DFT results

| Compound | Symmetry | Method | Highest electromechanical coupling k² in the thickness-shear mode [%] | Maximum effective transverse piezoelectric stress constant of a clamped thin film [C/m2] | Maximum energy harvesting figure of merit [GPa] |
|---|---|---|---|---|---|
| BaTaAsO$_6$ | No. 149 | r2SCAN | 0.8 | 0.33 | 0.84 |
| ZnS | No. 156 | r2SCAN | 0.4 | 0.15 | 0.31 |